Simulation summary

Formula; Symmetry; Functional; Heat of formation [eV per atom]
FeO₄Ru; I4₁md; r2SCAN; -1.33
Al₄N₅Y; R3m; r2SCAN; -1.52
BiO₅Y₂; P2₁/c; r2SCAN+rVV10; -2.82
NiO₆W₂; P1; r2SCAN+U; -1.84